amorphous Ta2O5 with 4.7 OH per nm², reaction O-H* + AlMe2(OiPr) → O-AlMe(OiPr)* + CH4 (first ligand exchange), 1.27 nm² cell | ωB97M-V//r²SCAN+rVV10 (remark: not checked against measurements; one patch of a glass that a learned potential made) | adsorption energy before reaction (negative if bound): -2.61 eV | ΔE_rxn from the separated reactants to the separated products: -3.39 eV | E(adsorbed products) − E(separated reactants), before desorption: -3.68 eV | desorption energy of the gaseous product: 0.29 eV
Cl-terminated Si(001)-2×1 (except at the reaction site), reaction GeH3Cl(g) → GeH3* + Cl* (dissociative adsorption) at the two atoms of one dimer (bare Si and bare Si), simulation cell of area 2.36 nm² | HSE06-D3(BJ)//r²SCAN+rVV10 (remark: not checked against measurements) | reactant adsorption energy (negative if bound): -1.03 eV | final-state energy referenced to the separated reactants: -2.94 eV
otherwise H-terminated Si(110), reaction AsH3(g) → AsH2* + H* (dissociative adsorption; AsH2 goes to the Si atom and H to the Ge atom) at two bonded surface atoms (bare Si and bare Ge), surface supercell of 1.25 nm² | r²SCAN+rVV10 (remark: not checked against measurements) | adsorption energy before reaction (negative if bound): -0.80 eV | product energy referenced to the separated reactants: -2.13 eV
α-cristobalite SiO2(101) with 4.9 single silanols per nm², reaction O-SiMe3* + N2O → O-SiMe2(OMe)* + N2 (oxidant's insertion; following O-H* + SiMe3(NMe2) → O-SiMe3* + HNMe2; the grafted Si is bonded to one O of the surface), 1.63 nm² cell | ωB97M-V//r²SCAN+rVV10 (remark: not checked against measurements) | adsorption energy before reaction (negative if bound): -0.32 eV | ΔE_rxn from the separated reactants to the separated products: -3.62 eV | reaction energy at the most stable site found, from separated reactants to separated products: -3.68 eV | E(adsorbed products) − E(separated reactants), before desorption: -3.77 eV | desorption energy of the gaseous product: 0.16 eV
clean germanium (001) surface with a 2×1 reconstruction, reaction NH3(g) → NH2* + H* (dissociative adsorption) at neighbouring atoms of two dimers in one row (bare Ge and bare Ge), surface supercell of 2.56 nm² | rev-vdW-DF2//r²SCAN+rVV10 (remark: not checked against measurements) | adsorption energy before reaction (negative if bound): -1.01 eV | product energy referenced to the separated reactants: -0.48 eV
OH-terminated β-Ga2O3(010) with 5.8 terminal OH/nm² plus 5.8 bridging OH/nm², reaction O-H* + GaMe3 → O-GaMe2* + CH4 (first ligand exchange), surface supercell of 1.37 nm² | RPBE//r²SCAN+rVV10 (remark: not checked against measurements) | adsorption energy before reaction (negative if bound): 0.11 eV | ΔE_rxn from the separated reactants to the separated products: -0.91 eV | E(adsorbed products) − E(separated reactants), before desorption: -0.73 eV | desorption energy of the gaseous product: -0.18 eV
clean Si(001)-2×1, with one C atom just under the site, reaction Si2H6(g) → Si2H5* + H* (dissociative adsorption) at the two atoms of one dimer (bare Si and bare Si), 2.36 nm² cell | r²SCAN+rVV10 (remark: not checked against measurements) | adsorption energy before reaction (negative if bound): -0.59 eV | product energy referenced to the separated reactants: -2.51 eV
hydroxyl-terminated m-HfO2(-111) with 2.3 terminal and 2.3 bridging OH groups per nm², etch step *Hf + *OH + HF(g) → *Hf-F + H2O(g) (HF turning OH into H2O), cell area 1.31 nm² | RPBE//r²SCAN+rVV10 (remark: not checked against measurements) | adsorption energy before reaction (negative if bound): -0.10 eV | ΔE_rxn (separated reactants → separated products): -0.41 eV | reaction energy from the separated reactants to the separated products, at the best site found: -0.71 eV | energy of the adsorbed products relative to the separated reactants, before desorption: -0.87 eV
bare wz-ZnO(10-10) surface, reaction HfCl4 → HfCl3* + Cl* (dissociative adsorption), surface supercell of 1.34 nm² | RPBE//r²SCAN+rVV10 (remark: not checked against measurements) | adsorption energy before reaction (negative if bound): -1.89 eV | product energy referenced to the separated reactants: -1.87 eV
zinc-blende ZnS(110), with one H2S for each top Zn, a third of them split into SH and H, etch step *Zn + *SH + HBr(g) → *Zn-Br + H2S(g) (HBr turning SH into H2S), cell area 1.22 nm² | HSE06-D3(BJ)//r²SCAN+rVV10 (remark: not checked against measurements; the reference surface relaxed to a lower form) | adsorption energy before reaction (negative if bound): -0.41 eV | ΔE_rxn (separated reactants → separated products): -0.57 eV | reaction energy from the separated reactants to the separated products, at the best site found: -0.59 eV
TiN(111), with a full layer of NH in the places of the next N, reaction N-H* + MoO2Cl2 → N-MoO2Cl* + HCl (first ligand exchange), 0.93 nm² cell | rev-vdW-DF2//r²SCAN+rVV10 (remark: not checked against measurements; the path was followed in a higher electronic state) | adsorption energy before reaction (negative if bound): -0.90 eV
β-Si3N4(0001) with 6.0 NH2 and 6.0 NH per nm², reaction N-SiH3* + NH3 → N-SiH2(NH2)* + H2 (co-reactant's ligand exchange; following N-H* + SiH3(NiPr2) → N-SiH3* + HNiPr2; the grafted Si is bonded to one NH of the surface), 1.50 nm² cell | ωB97M-V//r²SCAN+rVV10 with a CCSD(T) cluster correction (remark: not checked against measurements) | adsorption energy before reaction (negative if bound): -0.25 eV | ΔE_rxn from the separated reactants to the separated products: -0.49 eV | E(adsorbed products) − E(separated reactants), before desorption: -0.56 eV | desorption energy of the gaseous product: 0.07 eV
AlN(10-10) with adsorbed OH (one per top Al) and H (one per top N), reaction O-H* + HfCl4 → O-HfCl3* + HCl (first ligand exchange), surface supercell of 0.93 nm² | HSE06-D3(BJ)//r²SCAN+rVV10 (remark: not checked against measurements) | adsorption energy before reaction (negative if bound): -2.59 eV
pristine (-111) facet of monoclinic-phase ZrO2, etch step CF3I(g) → CF3 (on 1 O and 1 Zr) + I (on 2 Zr) (CF3I breaking its C-I bond), in-plane cell area of 1.33 nm² | rev-vdW-DF2//r²SCAN+rVV10 (remark: not checked against measurements) | reactant adsorption energy (negative if bound): -0.59 eV | relative energy of the product (separated reactants = 0): -2.54 eV
YF3 (010), ligand transfer F* + SiHCl(CH3)2 → Cl* + SiHF(CH3)2, which hands Cl to a top Y atom (originally bonded to 8 F), cell area 1.66 nm² | r²SCAN+rVV10 (remark: not checked against measurements) | adsorption energy before reaction (negative if bound): -0.62 eV | ΔE_rxn (separated reactants → separated products): -0.27 eV | energy of the adsorbed products relative to the separated reactants, before desorption: -1.05 eV | product desorption energy: 0.78 eV
clean AlAs(110), reaction CBr4(g) → CBr3* + Br* (dissociative adsorption; CBr3 goes to the As atom and Br to the Al atom) at two bonded surface atoms (bare Al and bare As), 1.36 nm² cell | r²SCAN+rVV10 (remark: not checked against measurements) | adsorption energy before reaction (negative if bound): -0.76 eV | product energy referenced to the separated reactants: -2.76 eV
H-covered, 2×2-reconstructed In0.5Ga0.5P(001) surface, reaction H(g) + H* → H2(g) (abstraction by a radical) at a surface P atom, one H atom per surface dimer, 1.28 nm² supercell | rev-vdW-DF2//r²SCAN+rVV10 (remark: not checked against measurements; an electron probably moves on adsorption; one random arrangement of the alloy; the surface has already gained unpaired spins) | adsorption energy before reaction (negative if bound): -1.01 eV
hydroxylated MgO (111) surface carrying 13.1 bridging OH per square nanometre, reaction OH* + aniline → NHPh* + H2O (surface group's replacement), surface supercell of 0.91 nm² | HSE06-D3(BJ)//r²SCAN+rVV10 (remark: not checked against measurements) | adsorption energy before reaction (negative if bound): -0.72 eV
InF3(01-12), ligand transfer F* + GeCl4 → Cl* + GeFCl3, which hands Cl to a top In atom (originally bonded to 6 F), 1.17 nm² cell | rev-vdW-DF2//r²SCAN+rVV10 (remark: not checked against measurements) | adsorption energy before reaction (negative if bound): -0.33 eV | ΔE_rxn (separated reactants → separated products): -0.23 eV | energy of the adsorbed products relative to the separated reactants, before desorption: -0.42 eV | product desorption energy: 0.19 eV
Al2O3(0001) (α phase, bare surface), etch step CH3F(g) → CH3 (on 1 O) + F (on 1 Al) (CH3F breaking its C-F bond), cell area 1.37 nm² | HSE06-D3(BJ)//r²SCAN+rVV10 (remark: not checked against measurements) | adsorption energy before reaction (negative if bound): -0.99 eV | energy of reaction, separated reactants to product: -1.88 eV
GaF3(01-12) at its fivefold site, ligand transfer F* + SiHCl(CH3)2 → Cl* + SiHF(CH3)2, which hands Cl to a top Ga atom (originally bonded to 5 F), 2.01 nm² cell | rev-vdW-DF2//r²SCAN+rVV10 (remark: not checked against measurements) | adsorption energy before reaction (negative if bound): -0.97 eV | energy of the adsorbed products relative to the separated reactants, before desorption: -1.13 eV
bare Ru(0001), reaction Pt(MeCp)Me3 → Pt(MeCp)Me2* + Me* (dissociative adsorption), 1.01 nm² cell | rev-vdW-DF2//r²SCAN+rVV10 (remark: not checked against measurements) | adsorption energy before reaction (negative if bound): -0.90 eV | energy change from the separated reactants to the product, at the best site located: -3.08 eV